DFT results

DFT (LDA) gives F substituting for N (next to 3 Ti and 3 Zr) in Zr2Ti2CN3 (R-3m) (1 in 12) (remark: doubtful: it includes the strain energy of another functional's geometry) a ΔE_sub of 0.0 eV.